Calculated properties

LAK on r2SCAN geometries predicts that a Ga atom (neighbours O at 1.87, 1.92, 1.96 and 2.00 Å; H at 1.70 Å; nearest metal In at 3.05 Å; 1.7 Å from the defect) at an O vacancy with one H 2.7 Å away (charge -1; as H on metal; the missing O was bonded to 1 In and 2 Ga; the metals nearest to the vacant site are Ga at 0.8 Å, In at 2.3 Å, Ga at 2.8 Å, Ga at 3.2 Å and Ga at 3.5 Å) in a-InGaO (In:Ga = 1:2) (remark: such values missed their lab check; a learned potential made the glass; metals trap two of the electrons, and in HSE06 such forms are almost never as stable as charge +1) has a C_Q(⁷¹Ga) of 28.8 MHz and an electric field gradient asymmetry parameter of 0.03.

PBE0-D3(BJ)/SMD//B3LYP-D4 predicts that the cleavage of the Si-N bond in Si(NH2)(OH)2-N(SiH3)2 (Si3N4 cluster model) by aqueous F⁻ in the presence of NH4⁺ (3 further explicit waters, etchant at 1 mol/L, its parts already together, an alternative to the lowest path found, associative path) (remark: this method missed its lab check; ωB97M-V's Si-N barriers are far below those from measured etch rates) has an overall free-energy barrier ΔG‡ (25 °C, largest climb from the reactants or any earlier minimum) of 58.3 kJ mol⁻¹.

DFT-r2SCAN predicts that a single interstitial Mn atom in a-HfO2 (charge +3, mean over cells' lowest sites) (remark: a learned potential made the glass) has a Mn Bader charge of 1.76 e and a spin moment of the whole cell (N↑ − N↓) of 4 μ_B.

r2SCAN+rVV10 predicts that the reaction Si-O + HCl → Si-Cl + H-O of one molecule with one Si-O bond in amorphous-phase Hf2Si2O5N2 (at one 1.67 Å bond picked as typical, with the attacked Si bonded to 2 O and 2 N, and the leaving O to 2 Si at an angle of 129° to the bond) (remark: this method missed its lab check on reaction energies; a learned potential made the glass; other bonds change too; the search is unsure in glasses with a metal) has a reaction Gibbs energy at 25 °C and 1 bar partial pressure of each gas of 1.42 eV, a reaction Gibbs energy at 400 °C and 1 bar partial pressure of each gas of 2.03 eV and a reaction Gibbs energy at 900 °C and 1 bar partial pressure of each gas of 2.82 eV.

DD-PBE0 on HSE06 geometries predicts that the nitrogen–hydrogen complex (N_{O}–H_{i}) in bixbyite Y2O3 (charge -1, spin 1/2, about C1 symmetry, nucleus: Y with 6 O at 2.27 to 2.35 Å, 3.76 Å from the atom with the most spin) (remark: hardly checked against measurements for such a metal; this charge is never the stable one; the orbital term is left out, and may be large; the isotropic part lacks core polarization) has an isotropic HFCC of ⁸⁹Y of -31.9 MHz and an anisotropic ⁸⁹Y hyperfine parameter b (A∥ = a + 2b) of -1.60 MHz.

DFT-r2SCAN gives an O atom (bonded to 3 Ga; to 4 Ga without the defect; 3.66 Å from the defect) at an O vacancy holding two H (charge +2; as one H on metal and a hydroxyl; the missing O was bonded to 1 In, 1 Ga and 1 Zn; nearest metals Ga at 2.0 Å, In at 2.2 Å, Zn at 2.2 Å, Ga at 3.2 Å and Ga at 3.8 Å) in a-In–Ga–Zn–O with cation ratio In:Ga:Zn = 1:4:1 (remark: not checked against measurements; a learned potential made the glass; without the cell's charged background, about 0.2 eV higher per unit of positive charge; with the core hole its sign may differ) an initial-state O 1s core-level binding energy shift relative to the O average in the defect-free film of 0.58 eV and an O 1s binding energy shift without final-state effects, relative to the same atom in the absence of the defect of 0.28 eV.

DFT-r2SCAN gives an In atom (bonded to 6 O; 3.61 Å from the defect) at an O vacancy holding two H (charge 0; as two H on metals; the missing O was bonded to 1 In and 2 Zn; nearest metals Zn at 2.0 Å, In at 2.1 Å, Zn at 2.3 Å, In at 3.4 Å and In at 3.4 Å) in amorphous In-Zn oxide (In:Zn = 2:1) (remark: not checked against measurements; a learned potential made the glass; with the core hole its sign may differ) an initial-state In 1s core-level binding energy shift relative to the In average in the defect-free film of -0.36 eV and an In 1s binding energy shift without final-state effects, relative to the same atom in the absence of the defect of 0.04 eV.

DFT-r2SCAN predicts that an In atom (neighbours O at 2.07, 2.14, 2.17 and 2.23 Å; H at 1.97 Å; nearest metal Zn at 3.22 Å; 1.97 Å from the defect) at an O vacancy holding one H (charge +1; as H on metal; the missing O was bonded to 2 In and 1 Ga; nearest metals In at 2.1 Å, In at 2.3 Å, Ga at 2.7 Å, Zn at 3.0 Å and Ga at 3.2 Å) in a-In–Ga–Zn–O with cation ratio In:Ga:Zn = 2:1:3 (remark: such values missed their lab check, which had only other elements; a learned potential made the glass; includes a lasting rearrangement of the glass) has a QCC C_Q for In-115 of 224 MHz and an electric field gradient asymmetry parameter of 0.18.

HSE06-D3(BJ)//r2SCAN+rVV10 with a ωB97M-V cluster correction predicts that the etch step (*Ge)(*Si)GeCl2 + H(g) → (*Ge)GeHCl2 + *Si• (H• breaking the Ge-Si back bond, from the Ge side; once the site has reacted with 1 Cl2) on Si0.5Ge0.5(100)-(2×1), with one Cl on each dimer atom (at a site with one Ge that starts bonded to Cl at 2.18, Cl at 2.27, Si at 2.44 and Ge at 2.52 Å, whose 2.44 Å bond breaks, 1.22 nm² cell) (remark: not checked against measurements; includes the strain of a crowded layer; one random arrangement of the alloy) has an energy of adsorption before reaction (negative = favourable) of 0.02 eV and an energy change on forming the product from the separated reactants of -1.40 eV.

DFT-HSE06 gives Si on B's site in h-BN [P63/mmc] (at the measured lattice, charge 0, spin 1/2, about C3v symmetry, nucleus: N with 2 B at 1.43 Å and 1 Si at 1.69 Å, 1.69 Å from the atom with the most spin, mean of 3 alike) an a_iso(¹⁴N) of 19.4 MHz, a ¹⁴N anisotropic hyperfine constant b (A∥ = a + 2b) of 3.48 MHz, an e²Qq/h (¹⁴N) of -1.30 MHz, an asymmetry parameter η of 0.09, a net unpaired spin inside the atomic Voronoi polyhedron of 0.065 electrons and a s-orbital spin population in the atom's PAW sphere of 0.007 electrons.

PW6B95-D3(BJ)//ωB97X-D3(BJ) gives the vapor-phase ligand metathesis of PtF6 with Ga(CH3)3 giving Pt(CH3)F5 and Ga(CH3)2F (remark: not checked against measurements; a species has a lower, rearranged form; strong spin-orbit coupling is left out; a species is a high-lying triplet, not what would really form) a ΔHr(T = 298 K) of -238.4 kJ mol⁻¹.

RPBE on r2SCAN geometries gives a gallium interstitial defect (Ga_{i}) in Ti2AlN [P63/mmc] (remark: not checked against measurements) a solution energy of Ga relative to bulk Ga of 1.73 eV.

DFT-HSE06 gives the titanium–oxygen complex (Ti_{Zr}–O_{i}) in monoclinic ZrO2 (charge +1, spin 1/2, about C1 symmetry, nucleus: O with 1 O at 1.35 Å, 1 Ti at 2.11 Å and 2 Zr at 2.37 to 2.42 Å, 1.35 Å from the atom with the most spin) a principal component of A(¹⁷O) with the smallest absolute value of 16.6 MHz, an oxygen-17 hyperfine interaction tensor eigenvalue with the middle absolute value of 22.8 MHz, a principal component of A(¹⁷O) with the largest absolute value of -119 MHz and an A_iso^core(¹⁷O) of 36.7 MHz.

harmonic transition-state theory on rev-vdW-DF2 predicts that the reaction Al(CH3)2Cl* → Al(CH3)Cl* + CH3* on Al-terminated γ-TiAl(110) precovered with 17.5 Al per nm² (1.37 nm² cell) (remark: this method missed its lab check on clean surfaces' barriers; an adsorbed state may be short-lived; the barrier may be too high, as the path starts above the reactants' lowest state; may be too fast, as any rise to the separated fragments isn't counted) has a 200 °C forward rate constant, log10(k/s⁻¹) of 6.6, a 300 °C forward rate constant, log10(k/s⁻¹) of 7.6 and a 400 °C forward rate constant, log10(k/s⁻¹) of 8.2.

r2SCAN on r2SCAN+rVV10 geometries predicts that one H2 molecule in amorphous-phase LaAlO3 (remark: not checked against measurements; a learned potential made the glass; for the intact gas, which may also react with the glass; in some cells the gas reacts beyond the saddle, or a lower site may be missing, or a lower path may be missing, or a structure isn't fully relaxed) has a median diffusion activation energy ED (5 cells, maximum along the most favourable pathway through the glass, measured from the most stable site) of 1.24 eV.

DFT-r2SCAN predicts that an In atom (bonded to 5 O; 2.95 Å from the defect) at an O vacancy (charge 0; the missing O was bonded to 1 In and 2 Ga; nearest metals Ga at 1.7 Å, Ga at 2.0 Å, In at 2.4 Å, In at 2.9 Å and Ga at 3.7 Å) in amorphous In-Ga oxide (In:Ga = 2:1) (remark: not checked against measurements; a learned potential made the glass; it may ionize in a larger cell; with the core hole its sign may differ) has an initial-state In 1s core-level binding energy shift relative to the In average in the defect-free film of 0.56 eV and an In 1s binding energy shift without final-state effects, relative to the same atom in the absence of the defect of 0.11 eV.

DFT-HSE06 predicts that substitutional cadmium (CdGe) in Ge-I (at the measured lattice, charge 0, spin 1, about C3v symmetry, nucleus: Cd with 4 Ge at 2.51 to 2.57 Å, part of the defect, 2.57 Å from the atom with the most spin) (remark: probably depends on the cell's size; sensitive to the k-mesh; rough, as it's sensitive to the k-mesh; the isotropic part lacks core polarization) has a ¹¹¹Cd isotropic hyperfine coupling constant of 98.4 MHz and an axial part (A∥ − a_iso)/2 of the cadmium-111 hyperfine interaction of 24.7 MHz.

r2SCAN+rVV10 predicts that the reaction Ge-Se + H2O → Ge-OH + H-Se of one molecule with one Ge-Se bond in amorphous GeSe2 (at one 2.4 Å bond picked as typical, with the attacked Ge bonded to 4 Se, and the leaving Se to 2 Ge at an angle of 101° to the bond) (remark: this method missed its lab check on reaction energies; a learned potential made the glass) has an energy change on reaction, starting from the free gas and the gas-free glass (negative when favoured) of 0.45 eV.

r2SCAN+rVV10 gives yttrium-doped HfO2, antipolar orthorhombic phase (Pbca), 6.25% of cation sites doped, 1.56% of oxygen sites vacant as compensation (clamped to the polar phase's (001) plane at -3% biaxial strain, in its own lowest orientation, one quasi-random Hf30Y2O63 cell) (remark: not checked against measurements) a theoretical bandgap (counting any defect levels) of 4.31 eV.

optB88-vdW//rev-vdW-DF2 gives the decomposition of surface-bound MoBr4 to surface-bound MoBr3 and Br on Mo(110) with 14.3 coadsorbed Zn atoms per nm² (1.12 nm² cell) (remark: the same calculation in rev-vdW-DF2 missed its lab check on clean surfaces' barriers; the clean surface's value is doubtful) a transition-state destabilization relative to the clean surface, both energies referenced to the gas (positive = less stable) of 4.24 eV.

r2SCAN molecular dynamics predicts that one impact of a neutral 5 eV H atom on Si(100)-(2×1), with one H on each dimer atom (incident along the normal, aimed at a point 0.1 Å from the highest Si atom, on a line that passes 0.58 Å from H 1.4 Å above the top and 0.10 Å from Si at the top, slab at 0 K, depths below the host's highest atom, negative above it) (remark: one trajectory, not a mean) has an instantaneous separation r between the projectile and its nearest neighbour at 0.3 fs of 2.83 Å, an instantaneous separation r between the projectile and its nearest neighbour at 2.3 fs of 2.21 Å, an instantaneous separation r between the projectile and its nearest neighbour at 4.4 fs of 1.61 Å, an instantaneous separation r between the projectile and its nearest neighbour at 6.4 fs of 1.03 Å, an instantaneous separation r between the projectile and its nearest neighbour at 8.7 fs of 0.65 Å and an instantaneous separation r between the projectile and its nearest neighbour at 11.5 fs of 1.14 Å.

DFT-r2SCAN gives an O atom (bonded to 4 Ga; 3.46 Å from the defect) at interstitial H (charge -1; as H on metal; nearest metals Ga at 1.6 Å, Ga at 1.8 Å, Ga at 2.8 Å, Ga at 2.9 Å and Ga at 3.0 Å) in Ga2O3 with an amorphous structure (remark: not checked against measurements; a learned potential made the glass; usually not the lowest form at this charge; without the cell's charged background, about 0.2 eV higher per unit of positive charge; with the core hole its sign may differ) an initial-state O 1s core-level binding energy shift relative to the O average in the defect-free film of -0.55 eV and an O 1s binding energy shift without final-state effects, relative to the same atom in the absence of the defect of 0.04 eV.

DFT-r2SCAN predicts that an O atom (bonded to 3 In at 2.05 to 2.14 Å) in a-InGaO (In:Ga = 1:1) (defect-free, quenched sample 8) (remark: such values missed their lab check; a learned potential made the glass) has a nuclear quadrupole coupling constant C_Q of ¹⁷O of 5.27 MHz and an electric field gradient asymmetry parameter of 0.74.

DD-PBE0 on r2SCAN geometries gives an added Y atom in a-Si:H (H content 10 at.%) (charge +1, mean over cells) (remark: not checked against measurements; a learned potential made the glass; an electronic state is unsure; a saddle is unconfirmed; the glass settles at the lowest site, which raises the barrier) a migration barrier over 10 Å from the lowest-energy site of 2.07 eV.

B3LYP-D4/C-PCM gives the second intermediate formed when F⁻ cleaves the Si-Ge bond of Si(GeH3)(OH)2-GeH3 (cluster model of SiGe) in water (4 further explicit waters, etchant at 1 mol/L, associative path; at this point: with the bond broken and a new group on the center) an interatomic distance r(Si-Ge) for the bond to the departing group of 4.126 Å, a silicon–fluorine distance in the new bond of 1.627 Å and an angle between the newly bound group and the leaving group at the reaction center of 151 deg.

rev-vdW-DF2//r2SCAN+rVV10 gives the reaction SiH4(g) + NH2* → NH(SiH3)* + H2(g) (exchange with a surface group; the molecule's Si atom gives one of its own H atoms to the leaving group, and takes the surface's) at a surface Ga atom on otherwise bare GaN(10-10) (a neighbouring N bears H, 1.32 nm² cell) (remark: not checked against measurements; a higher saddle may lie on the way; the reference surface relaxed to a lower form; the saddle covers only a later part of the step; the surface rearranged as it relaxed) an E_act, measured from the start of the reaction coordinate of 2.37 eV and a transition-state energy relative to the separated reactants of 0.36 eV.

LAK on r2SCAN geometries predicts that Zn2SnO4 (P4122) with Mo on 12.5% of the Zn sites (3.1×10²¹ cm⁻³) (periodic array of neutral dopants, site beside 6 O, at the undoped r2SCAN lattice, no spin-orbit coupling) (remark: the same calculation in HSE06 missed its lab check) has a Drude effective mass in the c direction of the dopant-free host with the same number of electrons in rigid bands of 0.566 m_e and a free-carrier optical mass for light polarized perpendicular to c (rigid-band host, equal electron concentration) of 0.579 m_e.

DFT-HSE06 predicts that interstitial K in GaAlSb2 [P-4m2] (an ordered alloy, with the pure elements as reservoirs) (remark: a lower state may be missing; not checked against measurements) has a formation energy for EF in the middle of the band gap of 1.48 eV, an energetically most favorable charge state, Fermi level halfway between VBM and CBM of 1 e and a ΔEf(q = +1) with the Fermi energy at the VBM of 0.93 eV.

DFT-r2SCAN predicts that an O atom (bonded to 2 Ga and 1 Zn; 3.83 Å from the defect) at interstitial H (charge -1; as H on metal; nearest metals Zn at 1.6 Å, Zn at 1.8 Å, Ga at 3.1 Å, Ga at 3.1 Å and Zn at 3.3 Å) in a-GaZnO (Ga:Zn = 1:1) (remark: such values missed their lab check; a learned potential made the glass; usually not the lowest form at this charge) has a nuclear quadrupole coupling constant C_Q of ¹⁷O of 5.40 MHz and an electric field gradient asymmetry parameter of 0.73.

r2SCAN+rVV10 predicts that the reaction O-SiH2I* + N2O → O-SiHI(OH)* + N2 (oxidant's insertion; following O-H* + SiH2I2 → O-SiH2I* + HI; the grafted Si is bonded to one O of the surface) on (101) face of α-cristobalite (SiO2) bearing 4.9 single silanols (≡Si–OH) per square nanometre (1.63 nm² cell) has a length of the newly formed Si–O bond in the product of 1.60 Å and a length of the newly formed H–O bond in the product of 0.97 Å.

HISS predicts that N on Si's site with added H near the interface of SiO2 on Si(001) (model 3) (0.8 Å into the amorphous SiO2 from interface 1) (remark: one site in one model; includes a wider rearrangement of the stack; its rebonding leaves an atom further out short of a bond; the passivant doesn't stay bonded at the defect; its depth differs with its charge; not checked against measurements) has a H binding energy at fixed charge state q = +1 (free-atom reference, positive = bound) of 1.07 eV.

LAK on r2SCAN geometries gives F-43m 3C-SiC with Be impurities filling 6.25% of the Si sites (N_Be = 3.0×10²¹ cm⁻³) (periodic array of neutral dopants, at the undoped r2SCAN lattice, site symmetry -43m, no spin-orbit coupling) (remark: not checked against measurements; another form is close in energy, and other methods may prefer it; the band is ill-defined at some k-points; the mass is rough, as the band is strongly mixed) a doped-to-undoped band velocity ratio at the Fermi surface, corrected for supercell band folding of 0.92.